Computed values

Sr2RuGa3 (P63/mmc), neutral Ru vacancy, 36-atom cell by PBEsol => electronic DOS in a window of about ±0.4 eV centered on the Fermi energy 0.610 states/eV per atom
AlCo3Cu3 (#8) by v2-sregTM => electronic DOS in a window of about ±0.4 eV centered on the Fermi energy 0.626 states/eV per atom, spin polarization near E_F -48.77 %, highest spin magnetic moment among all atomic sites 1.763 Bohr magnetons
Ga7Ni5Sc (#5), Sc_{Ga} (q = 0) (next to 5 Ga, 5 Ni and 2 Sc), 26-atom cell by LDA => electronic DOS in a window of about ±0.4 eV centered on the Fermi energy 0.527 states/eV per atom
IrY8Zn2 (#2) by PBEsol => electronic DOS in a window of about ±0.4 eV centered on the Fermi energy 0.887 states/eV per atom